Calculated properties

At the r2SCAN+rVV10 level, CsLiBeBr4 (P21/m) shows an E_above_hull of 18 meV atom⁻¹, a cohesion energy of 3.35 eV atom⁻¹ and a density of 3.90 g/cm³.